DFT-HSE06 run on O vacancy with 2 N in place of 2 O beside it near the interface of orthorhombic HfO2(100) on amorphous SiO2, 0.7 Å into the orthorhombic HfO2 from interface 1 (remark: one site in one model; involves a charge at which two N have bonded as N2 or its anion; the defect moves or rebonds away from this site; includes a wider rearrangement of the stack; its depth differs with its charge; this method missed its lab check) finished: trap energy above the o-HfO2 valence band maximum, +6/+4 transition = 1.49 eV